Calculated properties

Formula & Symmetry & System & Functional & Remark & Result \\
\hline
aqueous reaction GeH$_{3}$-OH + H$_{3}$O⁺ (acid hydrolysis of the Ge-O bond) & - & with 3 extra explicit water molecules and 1 M etchant, via an associative route & ωB97M-V/C-PCM//B3LYP-D4 & this method missed its lab check & relative Gibbs energy of the pre-reactive complex (25 °C, separated reactants as zero) 20.9 kJ mol⁻¹; free energy of TS1 (Ge–O formation with H transfer) relative to the isolated reactants at 25 °C 30.4 kJ mol⁻¹; ΔG(INT) vs. separated reactants (adduct, 25 °C) 19.1 kJ mol⁻¹; relative Gibbs energy of TS2 (Ge-O cleavage and H transfer, 25 °C, separated reactants = 0) 33.4 kJ mol⁻¹; relative Gibbs energy of the post-reaction complex (25 °C, separated reactants as zero) 20.2 kJ mol⁻¹ \\
clean (100) facet of MgO & - & ordered monolayer of the sulfonic acid C12H26O3S (R-SO3H → RSO3* + H*, R = dodecyl, H* on a surface anion), grafting density 3.25 molecules/nm², 2 per simulation cell & rev-vdW-DF2 & this kind of calculation missed its lab check; such changes were mostly too negative & coating-induced vacuum level shift without band bending 1.32 eV \\
Al vacancy near the interface of Si$_{3}$N$_{4}$ deposited on the polar faces of Al$_{0.25}$Ga$_{0.75}$N & - & site 5.8 Å inside Al$_{0.25}$Ga$_{0.75}$N from interface 1, where the metal face (0001) of Al$_{0.25}$Ga$_{0.75}$N meets Si$_{3}$N$_{4}$, with 4 N nearest neighbours & HSE06 & one site in one model; the defect moves or rebonds away from this site; a broken-symmetry spin state; this method missed its lab check & effective U for charge state +2 -0.45 eV; effective U for charge state +1 0.04 eV \\
wurtzite zinc monoxide & - & vacancy–sulfur complex (V$_{Zn}$–S$_{O}$), most favourable atomic arrangement for each defect charge & r²SCAN & not checked against measurements & donor level (+/0) above E$_{v}$ 0.28 eV; rate of change with pressure of E$_{T}$ − E$_{V}$ for the (+1/0) level -35 meV/GPa; ∂(E$_{CBM}$ − ε(+1/0))/∂P 45 meV/GPa \\
an O vacancy holding one H in amorphous In-Hf-Zn oxide (In:Hf:Zn = 3:1:2) & - & charge +1, with H bonded to In at 1.98 Å, In at 2.24 Å, Hf at 2.28 Å, and 2.67 Å from the nearest O & r²SCAN & a learned potential made the glass; this method's wavenumbers just missed their lab check & maximum harmonic vibrational wavenumber of H 1140 1/cm; Q$_{B}$(H) -0.55 e \\
the reaction CNH2* → CNH* + H* on Mo/Si-terminated tetragonal MoSi2(110) & - & - & harmonic transition-state theory on r²SCAN+rVV10//rev-vdW-DF2 & the same calculation in rev-vdW-DF2 missed its lab check on barriers & log10 k$_{fwd}$ (s⁻¹) at 200 °C -0.3; log10 k$_{fwd}$ (s⁻¹) at 300 °C 2.1; log10 k$_{fwd}$ (s⁻¹) at 400 °C 3.8; log10 of the backward rate constant in site⁻¹ s⁻¹ at 300 °C and unit coverages 6.3 \\
monoclinic hafnium(IV) oxide & P2$_{1}$/c, monoclinic & tin–carbon complex (Sn$_{Hf}$–C$_{O}$), O site type: 3 × Hf at mean 2.08 Å, spin polarization 1 μB at q = +3 and 0 μB at q = +2 & HISS & it has rearranged away from the named sites; one charge is never the lowest (negative U); the host also self-traps holes; such values missed their lab check & luminescence band width at 0 K for capture of a hole by the defect with charge +2 0.55 eV \\
cubic NiAl (nickel monoaluminide) & Pm$\bar{3}$m, cubic & yttrium diffusion by exchange with a vacancy, initial configuration Y on Ni site plus V(Ni), ground-state pair has Y shifted to the Al site & r²SCAN & this method missed its lab check; may not be converged with the cell's size; an upper bound & extrinsic diffusion activation energy (fixed vacancy concentration) 2.17 eV \\
tetragonal strontium titanium trioxide & - & substitutional silver impurity at the titanium site, total spin moment of 1 μB in the 0 charge state and 2 μB in the -1 charge state & r²SCAN + one-dimensional multiphonon theory with HSE06 coupling & one charge is never the lowest (negative U); depends on the cell's size; may include a distortion of the host itself; depends on where the coupling is taken; such values missed their lab check badly, and real capture can be far faster & direct NMP electron capture cross section, 300 K, charge state 0 4.5e-18 cm² \\
o-Hf$_{0.5}$Zr$_{0.5}$O$_{2}$ (Pca2_1) anion-doped with Se on 6.25% of the anion sublattice & - & no applied stress, random alloy modelled by one Hf$_{16}$Zr$_{16}$O$_{60}$Se$_{4}$ SQS, single-domain, axis convention: 1 the longest axis, 3 parallel to P on the fluorite-referenced branch & LDA & not checked against measurements & piezoelectric charge coefficient (d33) -1.0 pm/V; piezoelectric charge coefficient (d31) 3.6 pm/V; piezoelectric charge coefficient (d32) -9.7 pm/V; piezoelectric charge coefficient (d15) -2.8 pm/V; piezoelectric charge coefficient (d24) 12.5 pm/V; piezoelectric strain coefficient d33,f of a laterally clamped film, along c -3.86 pm/V \\
rutile GeO2 & P42/mnm & Mn on Ge's site, charge 0, spin 3/2, about D2h symmetry, nucleus: Ge with 6 O at 1.87 to 1.91 Å, 2.87 Å from the atom with the most spin, mean of 2 alike & PBEsol on HSE06 geometries & the isotropic part lacks core polarization & a$_{iso}$(⁷³Ge) -7.22 MHz; uniaxial part (A∥ − A$_{iso}$)/2 of the Ge-73 hyperfine tensor -0.27 MHz \\
a-InZnO (In:Zn = 1:3) & - & Zn atom (bonded to 4 O; 3.71 Å from the defect) at an O vacancy holding one H (charge +1; as H on metal; the missing O was bonded to 4 Zn; nearest metals Zn at 1.9 Å, Zn at 2.0 Å, Zn at 2.1 Å, Zn at 2.7 Å and Zn at 3.4 Å) & r²SCAN & such values missed their lab check; a learned potential made the glass & C_Q (e²qQ/h) of ⁶⁷Zn -23.9 MHz; electric-field-gradient (EFG) asymmetry η 0.54 \\
SiHCl$_{3}$* → SiHCl$_{2}$* + Cl* step on Si-terminated Mo$_{3}$Si(110) at a CO precoverage of 3.0 nm⁻² & - & slab cell with a surface area of 1.35 nm² & harmonic transition-state theory on rev-vdW-DF2 & this method missed its lab check on clean surfaces' barriers; DFT didn't follow the whole path & log10 k$_{fwd}$ (s⁻¹) at 200 °C 11.0; log10 k$_{fwd}$ (s⁻¹) at 300 °C 11.2; log10 k$_{fwd}$ (s⁻¹) at 400 °C 11.3; log10 of the backward rate constant in site⁻¹ s⁻¹ at 300 °C and unit coverages 3.7 \\
a-InGaO (In:Ga = 1:1) & - & H atom (neighbours Ga at 1.67 Å (which has 3 O), Ga at 1.89 Å (4 O); nearest O at 2.52 and 2.54 Å) at an O vacancy holding one H (charge +1; as H on metal; the missing O was bonded to 3 Ga; nearest metals Ga at 1.7 Å, Ga at 2.0 Å, Ga at 2.3 Å, Ga at 3.3 Å and In at 3.5 Å) & HSE06 on r²SCAN geometries & such values missed their lab check, which had only other elements; a learned potential made the glass & ²H C_Q 0.075 MHz; electric-field-gradient (EFG) asymmetry η 0.08 \\
antipolar orthorhombic (Pbca) ZrO2 with Se on 1.56% of the anion sites & - & stress-free, Zr32O63Se cell & r²SCAN+rVV10 & - & cell volume per cation 34.06 Å^3 \\
bromellite (beryllium monoxide) & - & vacancy–boron complex (V$_{Be}$–B$_{Be}$), charge -1, atom: O with 3 Be at 1.53 to 1.55 Å, 1.8 Å from the defect & r²SCAN ΔSCF & such values missed their lab check & O 1s core-level shift relative to the perfect crystal -2.19 eV; initial-state term of ΔE$_{B}$(O 1s) (defective minus perfect crystal) -2.30 eV; final-state relaxation contribution to the O 1s BE shift from the perfect-lattice value 0.11 eV \\
reaction Ru(cyclo[CH2CHCHCHCHCH])(cymene)* → Ru(cymene)* + cyclo[CH2CHCHCHCHCH]* on Ru(0001) & - & cymene: p-cymene & harmonic transition-state theory on r²SCAN+rVV10//rev-vdW-DF2 & the same calculation in rev-vdW-DF2 missed its lab check on barriers; an adsorbate's ring lies on the surface, and has nearly left its metal; the barrier may be far too high, as the path may not begin at the reactant's lowest pose; no saddle, as the path falls straight to the products & log10 k$_{fwd}$ (s⁻¹) at 200 °C -0.5; log10 k$_{fwd}$ (s⁻¹) at 300 °C 1.9; log10 k$_{fwd}$ (s⁻¹) at 400 °C 3.6 \\
amorphous Ga-Zn oxide (Ga:Zn = 1:1) & - & Ga atom (bonded to 4 O; 3.29 Å from the defect) at an O vacancy with one H 2.2 Å away (charge -1; as H on metal; the missing O was bonded to 1 Ga and 3 Zn; the metals nearest to the vacant site are Ga at 1.5 Å, Zn at 1.7 Å, Zn at 1.8 Å, Zn at 2.0 Å and Ga at 3.3 Å) & HSE06 on r²SCAN geometries & such values missed their lab check; a learned potential made the glass; metals trap two of the electrons & C_Q (e²qQ/h) of ⁷¹Ga -26.1 MHz \\
a free-standing (001) film of 6 cation layers cut from polar orthorhombic (Pca21) Hf0.5Zr0.5O2 & - & polar axis c, Hf and Zr in alternate planes, with 2 NH3 taken up on each face per 26 Å² cell, faces named by its polarization as cut & LDA on r²SCAN+rVV10 geometries & not checked against measurements; the film left that phase as it relaxed, and what it became depends on the search & surface excess energy per unit area relative to the parent crystal and gaseous NH$_{3}$ at 0 K, averaged over both sides -0.018 J/m^2; formation energy relative to monoclinic P21/c bulk and gas-phase NH$_{3}$ at 0 K 39.0 meV per cation \\
an O vacancy near the interface of orthorhombic HfO2(100) on amorphous SiO2 & - & 3.0 Å into the orthorhombic HfO2 from interface 1, total charge 0, reaction: among the atoms of the O vacancy + H2, a step that breaks Hf-H and forms Hf-H and Hf-H & HSE06 & one path at one site in one model; a more direct path may be much lower; a doubtful saddle; no saddle lies above both ends; not checked against measurements & transition-state energy relative to the isolated neutral site and gas-phase H$_{2}$ -0.40 eV \\
ZB gallium monoarsenide & - & lithium–zinc complex (Li$_{i}$–Zn$_{Ga}$), charge 0, atom: Li with 4 As at 2.46 to 2.53 Å, 1 Zn at 2.79 Å and 5 Ga at 2.88 to 2.95 Å, part of the defect & r²SCAN ΔSCF & such values missed their lab check, which had only other elements; one k-point can split like atoms by about 0.3 eV & Li 1s core-level binding energy shift relative to substitutional Li on the Ga site in charge state -2 2.71 eV; Li 1s initial-state CLS vs. Li_Ga (q = -2) 2.59 eV; final-state component of the Li 1s CLS (vs. Li_Ga with q = -2) 0.12 eV \\
GaN(0001) with 3.8 × 10¹⁴ HCl/cm² adsorbed on an initial termination of 75% Ga–OH and 25% Ga–H$_{2}$O & - & 1.05 nm² slab cell & r²SCAN+rVV10 & a rebuilt layer, which a real surface needn't reach; the polar slab has an unscreened field; the starting surface has a lower form & mean q$_{Bader}$(Ga) before modification, lifted surface Ga bonded to 1 added Cl atoms 1.74 e; ⟨q$_{Bader}$⟩ after modification, lifted surface Ga bonded to 1 added Cl 1.94 e; ⟨d(Ga–N)⟩ before modification (unbroken back bonds, lifted surface Ga bound to 1 added Cl) 1.945 angstrom; average length of the remaining back bonds to N on the modified surface, for lifted surface Ga binding 1 added Cl 2.028 angstrom \\
reaction Ni(dmap)2(g) + 4 SiH3Cl(g) → NiSi2(s) + Hdmap(g) + CH3N(CH3)CH2C(CH3)O(g) + 2 SiH2Cl2(g) + 4 H2(g) & - & Hdmap: 1-dimethylamino-2-propanol, dmap: 1-dimethylamino-2-propoxide & ωB97M-V with measured sublimation enthalpies and rev-vdW-DF2's formation energy of the solid & this method missed its lab check & change in enthalpy on reaction, ΔH, at 298 K -1.60 eV \\
the product complex of the gas-phase ligand exchange SnCl2 + Ga(CH3)3 → Sn(CH3)Cl + Ga(CH3)2Cl & - & singlet & ωB97X-D3(BJ) & - & separation of the gallium and chlorine atoms between which the reaction forms a bond 2.37 angstrom; MBO(Ga–Cl) for the bond formed during the reaction 0.52 \\